Computed values

| Compound | System | Functional | Remark | Result |
|---|---|---|---|---|
| CH3CH2CH2C(a) → CH3CH2CHC(a) + H(a) on the Rh(211) facet | - | RPBE//rev-vdW-DF2 | - | intrinsic activation energy of the surface step, from the adsorbed reactant 0.39 eV |
| CH3NC(CH3)NCH2(a) → CH3NC(CH3)NCH(a) + H(a) on the Ru(0001) facet | - | optB88-vdW//rev-vdW-DF2 | the same calculation in rev-vdW-DF2 missed its lab check | intrinsic activation energy of the surface step, from the adsorbed reactant 0.56 eV; apparent activation energy relative to the gas-phase reactant -2.78 eV |
| reaction Mo(cyclo[C(CHCH3)CHCHCHCHCH])(PhEt)* → Mo(PhEt)* + cyclo[C(CHCH3)CHCHCHCHCH]* on Mo(321) | PhEt: ethylbenzene | r²SCAN+rVV10//rev-vdW-DF2 | the same calculation in rev-vdW-DF2 missed its lab check; close to its periodic image, so may depend on the cell's size; only an estimate, as no saddle converged | intrinsic activation energy of the surface step, from the adsorbed reactant 1.96 eV |
| NH2NH(a) → NH2N(a) + H(a) on the Ir(111) facet | - | RPBE//rev-vdW-DF2 | - | intrinsic activation energy of the surface step, from the adsorbed reactant 1.24 eV |
| the reaction Mo(N(CH3)2)2* → Mo(N(CH3)2)* + N(CH3)2* on Mo/N-terminated β-Mo2N(001) | - | optB88-vdW//rev-vdW-DF2 | the same calculation in rev-vdW-DF2 missed its lab check; the saddle has no imaginary mode on a rigid slab; an earlier saddle may be higher | intrinsic activation energy of the surface step, from the adsorbed reactant 1.17 eV |
| reaction Ir(cyclo[C(CHCH3)CHCHCHCH])* → Ir* + cyclo[C(CHCH3)CHCHCHCH]* on Si-terminated IrSi(011) (axes b < a < c) | - | r²SCAN+rVV10//rev-vdW-DF2 | the same calculation in rev-vdW-DF2 missed its lab check; the saddle is mainly another motion than the bond's breaking | intrinsic activation energy of the surface step, from the adsorbed reactant 1.96 eV |
| the reaction SiH2CH3* → CH3* + SiH2* on Si-terminated tetragonal MoSi2(112) | - | rev-vdW-DF2 | this method missed its lab check; only an estimate, as no saddle converged | intrinsic activation energy of the surface step, from the adsorbed reactant 0.89 eV |
| dissociation of SiClN(C(CH3)(NCH3))(CH3)* into SiN(C(CH3)(NCH3))(CH3)* and Cl* on the Si-terminated (011) surface of MnP-type RhSi (axes b < a < c) | - | optB88-vdW//rev-vdW-DF2 | the same calculation in rev-vdW-DF2 missed its lab check; the saddle has no imaginary mode on a rigid slab | intrinsic activation energy of the surface step, from the adsorbed reactant 0.30 eV |